Calculated properties

Formula, Method, Remark, Singlet TS enthalpy relative to isolated reactants (T = 298 K) [kJ mol⁻¹]
reaction of NbCl5 with HBr to form NbBrCl4 and HCl in the gas phase, PBE0-D3(BJ)//ωB97X-D3(BJ), the same calculation in ωB97M-V missed its lab check on activation energies, 7.9